PBEsol on rescaled r²SCAN geometries run on TiSi₂ (titanium disilicide) (Cmcm, #63), N at a vacancy trap on the Ti sublattice, N neighbouring 3 Si and 1 Ti, vacancy creation included, N from NH₃ precursor giving off H₂, Ti removed to its elemental phase (remark: not checked against measurements) finished: E_sol (no ZPE) = 4.22 eV, zero-point-corrected dissolution energy (zero-point term from r²SCAN) = 3.82 eV
RPBE on r²SCAN geometries run on IrSi (iridium monosilicide) (Pnma, #62), In_{Ir} (remark: not checked against measurements) finished: dissolution energy of In with elemental bulk In and Ir as reference states = 1.88 eV